According to LDA (VWN), antiperovskite RhFe3N ((001) biaxial strain, ε_∥ = +1%, ε_⊥ = 0) has a near-Fermi-level density of states (DOS, window half-width ≈ 0.2 eV) of 1.079 states/eV per atom, a spin polarization near E_F of -25.79 % and a largest on-site spin moment of 2.448 μ_B.
At the LAK level, NiAs-type CuSn (+1% axial strain along [0001] at fixed cross-section) shows a near-Fermi-level density of states (DOS, window half-width ≈ 0.2 eV) of 0.293 states/eV per atom and a Fermi velocity averaged over the Fermi surface of 11.69 10⁵ m/s.
At the LAK level, VHfCSi (R3m, no. 160) (pressure: 10 GPa) shows a near-Fermi-level density of states (DOS, window half-width ≈ 0.2 eV) of 0.450 states/eV per atom, a Fermi velocity averaged over the Fermi surface of 4.019 10⁵ m/s, a spin polarization near E_F of 7.34 % and a largest on-site spin moment of 0.674 μ_B.
According to SCAN, ordered PbSi0.25Ge0.75 (Pm, no. 6) has a near-Fermi-level density of states (DOS, window half-width ≈ 0.2 eV) of 0.316 states/eV per atom.
According to PBE, CoMnB8 (P2/m, no. 10) ((001) biaxial strain, ε_∥ = +3%, ε_⊥ = 0) has a near-Fermi-level density of states (DOS, window half-width ≈ 0.2 eV) of 0.341 states/eV per atom, a spin polarization near E_F of 2.51 %, a largest on-site spin moment of 0.618 μ_B and a mean in-plane stress σ_∥ (positive = tensile) of 14.67 GPa.
According to PW91, B1 indium monophosphide has a near-Fermi-level density of states (DOS, window half-width ≈ 0.2 eV) of 0.558 states/eV per atom and a Fermi velocity averaged over the Fermi surface of 7.051 10⁵ m/s.
At the LDA level, Ni3Sb (P63/mmc, no. 194) shows a near-Fermi-level density of states (DOS, window half-width ≈ 0.2 eV) of 0.803 states/eV per atom.
At the PBE level, ZrCo2SrO6 (P4/mmm, no. 123) (remark: doubtful) shows a near-Fermi-level density of states (DOS, window half-width ≈ 0.2 eV) of 0.361 states/eV per atom.
At the PBE level, TiWTaC3 (P3m1) (-1.5% biaxial strain in the (0001) plane) shows a near-Fermi-level density of states (DOS, window half-width ≈ 0.2 eV) of 0.346 states/eV per atom.
According to r2SCAN, TiVO4 (Imm2) has a near-Fermi-level density of states (DOS, window half-width ≈ 0.2 eV) of 0.191 states/eV per atom and a largest on-site spin moment of 0.830 μ_B.
At the r2SCAN level, ordered PtSn0.5Si0.5 (Pmn21, no. 31) ((001) biaxial strain, ε_∥ = +2%, ε_⊥ = 0) shows a near-Fermi-level density of states (DOS, window half-width ≈ 0.2 eV) of 0.284 states/eV per atom and a mean in-plane stress σ_∥ (positive = tensile) of 6.046 GPa.
At the r2SCAN level, Al3WN2 (Imm2, no. 44) shows a near-Fermi-level density of states (DOS, window half-width ≈ 0.2 eV) of 0.395 states/eV per atom.
According to optB88-vdW, lanthanum hexaboride (Pm-3m, no. 221) (+0.75% [001] uniaxial strain) has a near-Fermi-level density of states (DOS, window half-width ≈ 0.2 eV) of 0.122 states/eV per atom, a strain energy of 0.817 meV atom⁻¹ and a uniaxial stress (tension positive) of 3.363 GPa.
According to TPSS, Sn3Ga (Fm-3m, no. 225) (remark: doubtful) has a near-Fermi-level density of states (DOS, window half-width ≈ 0.2 eV) of 0.562 states/eV per atom and a Fermi velocity averaged over the Fermi surface of 11.27 10⁵ m/s.
At the SCAN level, VTaN2 (P4/mmm, no. 123) (at the lattice parameters of TaNbN2) (remark: doubtful) shows a near-Fermi-level density of states (DOS, window half-width ≈ 0.2 eV) of 0.761 states/eV per atom.
At the WC level, WTi (Imma) shows a near-Fermi-level density of states (DOS, window half-width ≈ 0.2 eV) of 1.185 states/eV per atom and a Fermi velocity averaged over the Fermi surface of 3.395 10⁵ m/s.
At the vdW-DF-cx level, zinc germanium dinitride (P-6m2, no. 187) (remark: doubtful) shows a near-Fermi-level density of states (DOS, window half-width ≈ 0.2 eV) of 0.340 states/eV per atom.
According to PBEsol, NbRuO4 (Cmmm, no. 65) has a near-Fermi-level density of states (DOS, window half-width ≈ 0.2 eV) of 0.691 states/eV per atom.
At the LDA level, Sr2HfNbO6 (P4/mmm) (+2.25% uniaxial strain along [110]) shows a near-Fermi-level density of states (DOS, window half-width ≈ 0.2 eV) of 0.245 states/eV per atom, a strain energy of 6.622 meV atom⁻¹ and a uniaxial stress (tension positive) of 7.181 GPa.
According to LAK, MnCoAs2 (Pmn21, no. 31) (pressure: 16 GPa) (remark: doubtful) has a near-Fermi-level density of states (DOS, window half-width ≈ 0.2 eV) of 0.512 states/eV per atom, a spin polarization near E_F of -55.04 % and a largest on-site spin moment of 2.317 μ_B.
According to PBE, MoCeBa2S6 (P4/mmm, no. 123) (remark: doubtful) has a near-Fermi-level density of states (DOS, window half-width ≈ 0.2 eV) of 0.399 states/eV per atom.
At the PBEsol level, LaCu3Pt2 (P6/mmm) (+0.8% uniaxial strain along [1-100]) shows a near-Fermi-level density of states (DOS, window half-width ≈ 0.2 eV) of 0.276 states/eV per atom, a strain energy of 0.372 meV atom⁻¹ and a uniaxial stress (tension positive) of 1.146 GPa.
At the PBEsol level, FeCrLa2O6 (R-3, no. 148) (remark: doubtful) shows a near-Fermi-level density of states (DOS, window half-width ≈ 0.2 eV) of 1.181 states/eV per atom.
According to optB88-vdW, hcp Ru (P63/mmc) has a near-Fermi-level density of states (DOS, window half-width ≈ 0.2 eV) of 0.826 states/eV per atom and a Fermi velocity averaged over the Fermi surface of 6.733 10⁵ m/s.
At the PBE level, PbGe3 (P3m1, no. 156) shows a near-Fermi-level density of states (DOS, window half-width ≈ 0.2 eV) of 0.169 states/eV per atom.
At the PBEsol+U level, Pb2TiRuO6 (Pmm2) shows a near-Fermi-level density of states (DOS, window half-width ≈ 0.2 eV) of 0.383 states/eV per atom, a spin polarization near E_F of 21.40 % and a largest on-site spin moment of 0.547 μ_B.
At the PBE level, Ti2SnSrSe6 (P4/mmm, no. 123) (pressure: 6 GPa) (remark: doubtful) shows a near-Fermi-level density of states (DOS, window half-width ≈ 0.2 eV) of 0.335 states/eV per atom.
According to r2SCAN, bct Sn (I4/mmm) has a near-Fermi-level density of states (DOS, window half-width ≈ 0.2 eV) of 0.519 states/eV per atom and a Fermi velocity averaged over the Fermi surface of 15.96 10⁵ m/s.
At the PBEsol level, Ni2OsSi (Fm-3m, no. 225) (at the lattice parameters of FeNi2Si) shows a near-Fermi-level density of states (DOS, window half-width ≈ 0.2 eV) of 0.921 states/eV per atom, a Fermi velocity averaged over the Fermi surface of 2.235 10⁵ m/s and a largest on-site spin moment of 0.000 μ_B.
In experiments on NiO (Fm-3m), the ordered moment is 1.93 μB (for Ni). According to r2SCAN, zinc-blende NiO (F-43m) has a near-Fermi-level density of states (DOS, window half-width ≈ 0.2 eV) of 0.722 states/eV per atom, a Fermi velocity averaged over the Fermi surface of 2.059 10⁵ m/s, a spin polarization near E_F of -99.98 % and a largest on-site spin moment of 1.631 μ_B.
At the PBEsol level, Ta2Nb (P-3m1, no. 164) shows a near-Fermi-level density of states (DOS, window half-width ≈ 0.2 eV) of 1.298 states/eV per atom and a Fermi velocity averaged over the Fermi surface of 3.925 10⁵ m/s.
At the optB88-vdW level, AgNbZrLi (Pmm2, no. 25) shows a near-Fermi-level density of states (DOS, window half-width ≈ 0.2 eV) of 0.942 states/eV per atom.